{"compound": "(100) LaNi₂Ge₂ surface", "space_group": "I4/mmm, #139", "system": "4.2 Å thick film", "method": "MACE-MPA-0 (machine-learned potential)", "surface energy per unit area [J/m^2]": 1.12}
{"compound": "(110) cubic BP surface", "system": "4.8 Å thick film", "method": "WC", "remark": "doubtful: it includes the strain energy of another functional's geometry", "surface energy per unit area [J/m^2]": 2.23}